Within r2SCAN+rVV10, ordered Mg0.25Cd0.5Zn0.25Te (space group I-4) (ISPIN = 1) is found to have a density of 5.26 g/cm³ and a cohesive energy of 2.66 eV/atom.